{"formula": "PdPtSi", "sg": "No. 129", "xc": "PBEsol", "ΔH_f [eV per atom]": -0.7}